Computed values

- cubic K3SbTe4 (I-43m): r2SCAN+rVV10 ρ_calc 4.15 g cm⁻³, energy above the lowest-energy combination of other phases 20 meV/atom, cohesive energy 2.76 eV/atom
- orthorhombic AgO (silver(I,III) oxide) (Cccm): r2SCAN+rVV10 ρ_calc 7.43 g cm⁻³, energy above the lowest-energy combination of other phases 14 meV/atom, cohesive energy 3.18 eV/atom, DOS at EF 0.49 per eV per atom; vs experiment: AgO (P21/c): density 7.4 g/cm³ (pycnometer)
- Hg2SnBr6 (C2/m): r2SCAN+rVV10 ρ_calc 5.77 g cm⁻³, energy above the lowest-energy combination of other phases 51 meV/atom, cohesive energy 2.13 eV/atom
- cubic Hf4C3N (Pm-3m): r2SCAN ρ_calc 12.93 g cm⁻³, cohesive energy 7.98 eV/atom, DOS at EF 0.16 per eV per atom
- rhombohedral CaOsCuH6 (R3m): r2SCAN ρ_calc 5.80 g cm⁻³, energy above the lowest-energy combination of other phases 225 meV/atom, cohesive energy 3.25 eV/atom, DOS at EF 0.29 per eV per atom
- trigonal La2CBr (P-3m1): r2SCAN ρ_calc 6.13 g cm⁻³, energy above the lowest-energy combination of other phases 23 meV/atom, cohesive energy 5.28 eV/atom, DOS at EF 0.31 per eV per atom
- cubic Mg2AgAu (Fm-3m): r2SCAN ρ_calc 8.31 g cm⁻³, energy above the lowest-energy combination of other phases -7 meV/atom, cohesive energy 2.86 eV/atom, DOS at EF 0.26 per eV per atom
- triclinic CaPoF6 (P1): r2SCAN ρ_calc 5.01 g cm⁻³, energy above the lowest-energy combination of other phases 13 meV/atom, cohesive energy 4.24 eV/atom